Simulation summary

- orthorhombic AlCuCa$_{2}$O$_{5}$ (space group #46): r2SCAN Pugh's ductility index (B/G) 2.03, longitudinal sound velocity v$_{L}$ 7.67 km s⁻¹, shear-wave speed c$_{s}$ 4.18 km s⁻¹, Debye-averaged speed of sound 4.66 km s⁻¹, θ$_{D}$ 613 K, lower limit of lattice thermal conductivity 1.7 W m-1 K-1